Computed values

crystal & symmetry & case & theory & E$_{vac}$ − E$_F$ [eV] \\
\hline
(111)-oriented AuCu3-type lanthanum tristannide surface & - & - & r2SCAN & 3.61 \\
Ta2In2C & P63/mmc & (0001) surface & r2SCAN & 4.14 \\
ScTi4N6 & Cmcm & (154) surface & r2SCAN & 3.08 \\
Ti2PtBN & R-3m & (0001) surface & r2SCAN & 4.22 \\
(110)-oriented Ni$_{25}$Ta$_4$ surface & I$\bar{4}$3m, no. 217 & non-spin-polarized & RPBE & 4.47 \\
(114)-oriented AsGaTa surface & I4/mmm, no. 139 & - & r2SCAN & 4.15 \\
(001)-oriented NiScSi$_2$Ti surface & C2/m, no. 12 & non-spin-polarized & r2SCAN & 3.40 \\
(111)-oriented Ge$_3$Pr$_3$Sm$_2$ surface & P4/m, no. 83 & - & r2SCAN & 3.19 \\
(1$\bar{1}$0)-oriented Ni$_7$PdSi$_8$ surface & P$\bar{1}$, no. 2 & non-spin-polarized & r2SCAN & 4.50 \\
(01$\bar{1}$8)-oriented GaPtSi surface & R$\bar{3}$m, no. 166 & - & r2SCAN & 4.79 \\
La2Pt6Si & R-3m & (0001) surface & LDA & 4.89 \\
(100)-oriented Ag$_2$Ca$_5$Sn$_4$ surface & Pbam, no. 55 & - & r2SCAN & 3.06 \\